DFT results

Q: What does HSE06+D3 give for Br1 S1 Sc1 [C2/m, No. 12]?
A: The lowest optical phonon frequency at Γ (imaginary shown as negative) is 33.83 1/cm.

Task: estimate the r²SCAN result for Cr3N2 [R-3m] (on the lattice of Mo3N2).
Answer: lowest optical phonon frequency at Γ (imaginary shown as negative) 125.4 1/cm

Task: estimate the GFN1-xTB (tight binding) result for hexagonal InN (+3% shear strain between [1-100] and [0001]).
Answer: lowest optical phonon frequency at Γ (imaginary shown as negative) 67.77 1/cm

Q: What does SevenNet-l3i5+D3(BJ) (machine-learned potential) give for ordered Hg0.4Zn0.6Se0.8Te0.2 [R3m, No. 160] (+1% biaxial strain in the (0001) plane)?
A: The lowest optical phonon frequency at Γ (imaginary shown as negative) is 16.85 1/cm.

Q: What does PET-MAD-S 1.6+D3(BJ) (machine-learned potential) give for Cu1 La1 Mg1 P2 [P3m1, No. 156]?
A: The lowest optical phonon frequency at Γ (imaginary shown as negative) is 99.70 1/cm.

Task: estimate the PBEsol result for SbB3P2As2 [P3m1].
Answer: lowest optical phonon frequency at Γ (imaginary shown as negative) 44.11 1/cm

Task: estimate the HSE06 result for Co2 Cu1 Nb1 [Fm-3m, No. 225] (on the lattice of NbCo2Al) (remark: doubtful).
Answer: lowest optical phonon frequency at Γ (imaginary shown as negative) 190.1 1/cm

Q: What does r²SCAN give for Cs2MoOF5 [I4mm] (-2.4% biaxial strain in the (001) plane)?
A: The lowest optical phonon frequency at Γ (imaginary shown as negative) is 59.65 1/cm.

Task: estimate the HSE06+D3(BJ) result for As1 Ge1 Te2 Ti2 [P-4m2, No. 115] (on the lattice of Ti2SiAsTe2).
Answer: lowest optical phonon frequency at Γ (imaginary shown as negative) 85.53 1/cm

Q: What does r²SCAN give for La1 O6 Ra2 Sb1 [R-3, No. 148] (+0.75% uniaxial strain along [11-20])?
A: The lowest optical phonon frequency at Γ (imaginary shown as negative) is 27.36 1/cm, the ⟨ε∞⟩ is 4.063 and the mean long-wavelength refractive index is 2.016.

Q: What does r²SCAN give for La4Ga4SeS [C2/m]?
A: The lowest optical phonon frequency at Γ (imaginary shown as negative) is 84.37 1/cm.

Task: estimate the PBEsol result for InAl2P3 [P3m1] (at 1 GPa).
Answer: lowest optical phonon frequency at Γ (imaginary shown as negative) 60.63 1/cm, direction-averaged lattice contribution to the thermal conductivity at 300 K 29.78 W/m-K, lattice thermal conductivity perpendicular to the c axis at 300 K 35.57 W/m-K, c-axis lattice thermal conductivity at 300 K 18.19 W/m-K and κl,avg (300 K, no isotope scattering) 29.84 W/m-K

Task: estimate the r²SCAN result for L12 TiIr3 [Pm-3m] (+1% biaxial strain in the (001) plane).
Answer: lowest optical phonon frequency at Γ (imaginary shown as negative) 125.0 1/cm

Q: What does r²SCAN give for Ca1 F6 He2 Hf1 [Fm-3m, No. 225]?
A: The lowest optical phonon frequency at Γ (imaginary shown as negative) is 46.05 1/cm, the ⟨ε∞⟩ is 1.915, the mean long-wavelength refractive index is 1.384 and the birefringence Δn (ne − no) is 0.000.

Q: What does r²SCAN give for Co1 Sn2 [I4/mcm, No. 140] (+2.4% uniaxial strain along [100], other dimensions held)?
A: The lowest optical phonon frequency at Γ (imaginary shown as negative) is 94.72 1/cm.

Q: What does HSE06 give for ordered Mg0.25Zn0.75Se0.5Te0.5 [P3m1, No. 156]?
A: The lowest optical phonon frequency at Γ (imaginary shown as negative) is 32.11 1/cm.

Q: What does r²SCAN give for Cu1 Pt1 V1 W1 [Pmmm, No. 47]?
A: The lowest optical phonon frequency at Γ (imaginary shown as negative) is 117.1 1/cm, the λep is 1.308 and the electron mean free path at 300 K is 2.446 nm.

Q: What does PBEsol give for ordered Hf0.5Zr1.5Pd [P4mm, No. 99] (at 4 GPa)?
A: The lowest optical phonon frequency at Γ (imaginary shown as negative) is 75.63 1/cm.

Q: What does PBEsol give for Mg4 Pb1 Se1 Te4 [I4/mmm, No. 139] (at 2 GPa)?
A: The lowest optical phonon frequency at Γ (imaginary shown as negative) is 31.33 1/cm.

Q: What does GFN1-xTB (tight binding) give for ordered Ga0.75Al0.25N [I-42m, No. 121] (-3% uniaxial strain along [001])?
A: The lowest optical phonon frequency at Γ (imaginary shown as negative) is 126.8 1/cm.

Task: estimate the HSE12s result for TaCuGaAl [Pmmm].
Answer: lowest optical phonon frequency at Γ (imaginary shown as negative) 128.6 1/cm

Task: estimate the r²SCAN result for Au2HgPbTe4 [I-42m].
Answer: lowest optical phonon frequency at Γ (imaginary shown as negative) 21.46 1/cm

Q: What does MACE-MPA-0+D3(BJ) (machine-learned potential) give for Cd3In2GaP3Se3 [Cm]?
A: The lowest optical phonon frequency at Γ (imaginary shown as negative) is 42.34 1/cm.

Q: What does r²SCAN give for ordered Ga0.25Al0.75P0.75Sb0.25 [Amm2, No. 38]?
A: The lowest optical phonon frequency at Γ (imaginary shown as negative) is 61.99 1/cm.